PET-MAD-S 1.6 (machine-learned potential) gives Sn4SSe2Te [R3m] an elastic constant C44 of 22.51 GPa, a Poisson's ratio (Voigt–Reuss–Hill average) of 0.270, a longitudinal wave speed c_L in a polycrystal of 2.927 km/s, a transverse sound velocity v_t of the polycrystalline aggregate of 1.644 km/s and a Debye temperature Θ_D from the average sound velocity of 178.4 K.
PBEsol gives SrGa4O7 [C2/c] (ε_[010] = +0.75%, uniaxial) a softest optical mode frequency at q = 0 (negative if unstable) of 71.41 cm^-1, an average ε_∞ of 3.382 and a long-wavelength index of refraction (isotropic average) of 1.839.